Simulation summary

[PBEsol] ordered Mg0.8Zn0.2O (C2/m): calculated band gap = 3.45 eV
[PBEsol] Ba2CdAs2 (Cmc21): calculated band gap = 0.45 eV
[revPBE] ordered Hf0.5Ti0.5Si, thin (100)-oriented layer, about 7 Å thick (on the ordered crystal's own axes), with Ta for the outermost Ti: calculated band gap = 0.00 eV
[PBEsol] CsCl-type CsI (Pm-3m): calculated band gap = 3.82 eV [lab value: band gap = 6.4 eV (host lattice of activated phosphor)]